DFT results

At the DD-PBE0 on HSE06 geometries level, gallium on the nitrogen site in wurtzite GaN (space group P63mc) (charge -1, spin 1/2, about Cs symmetry, nucleus: Ga with 4 Ga at 2.20 to 2.26 Å, part of the defect and with the most spin) shows a quadrupole coupling eQVzz/h of ⁶⁹Ga of 77.1 MHz and a net spin on the atom (in its Voronoi cell) of 0.332 electrons.
At the r²SCAN on HSE06 geometries level, F on O's site next to Li on Zn's site in InGaZnO4 (space group P2/m) (Ga and Zn ordered in rows, charge +2, spin 1, on the O site with 3 In and 1 Zn at a mean 2.12 Å, about C1 symmetry, nucleus: Ga with 5 O at 1.87 to 2.11 Å, 1.91 Å from the atom with the most spin) shows a quadrupole coupling eQVzz/h of ⁶⁹Ga of -14.0 MHz and a net spin on the atom (in its Voronoi cell) of -0.011 electrons.
At the PBEsol on HSE06 geometries level, a vacancy of Ga in beta-Ga2O3 (space group C2/m) (charge +1, spin 1, on the Ga site with 4 O at a mean 1.84 Å, about C1 symmetry, nucleus: Ga with 6 O at 1.90 to 2.12 Å, 1.97 Å from the atom with the most spin) (remark: a lower, rearranged state exists; the state is in doubt) shows a quadrupole coupling eQVzz/h of ⁶⁹Ga of 16.1 MHz and a net spin on the atom (in its Voronoi cell) of -0.006 electrons.